Computed values

With PBE0-D3(BJ)/SMD//B3LYP-D4 with 12 explicit outer waters, we obtain for the aqueous half-reaction [Cu(CH4N2O)(H2O)5]²⁺ + e⁻ ⇌ [Cu(CH4N2O)(H2O)2]⁺ + 3 H2O (ligand, in any protonation state: urea) (remark: the method's mean absolute error on like measurements is 0.19 V) a standard-state reduction potential referenced to SHE of 0.38 V.
Calculations on the cathodic reaction of [SbF₃(OH)₃]⁻ with 2 H⁺ and 2 e⁻ to give [SbF₃(OH)]⁻ and 2 H₂O in aqueous media with PBE0-D3(BJ)/SMD//B3LYP-D4 with 12 explicit outer waters (remark: the method's mean absolute error on like measurements is 0.19 V) yield a standard-state reduction potential referenced to SHE of 0.52 V.
With ωB97M-V/C-PCM//B3LYP-D4 with no outer waters and a literature proton hydration energy, we obtain for the aqueous half-reaction [MoF5(OH)]⁻ + e⁻ ⇌ [MoF5(OH)]²⁻ (remark: the same calculation in ωB97M-V/SMD missed its lab check) a standard-state reduction potential referenced to SHE of 0.32 V.
Calculations on the half-reaction [Au(OH)₂(H₂O)₂]⁺(aq) + 2 e⁻ → [Au(OH)₂]⁻(aq) + 2 H₂O with PBE0-D3(BJ)/SMD//B3LYP-D4 with no outer waters and a literature proton hydration energy (remark: the same calculation in ωB97M-V/SMD missed its lab check; the method's mean absolute error on like measurements is 0.38 V) yield a standard-state reduction potential referenced to SHE of 1.11 V.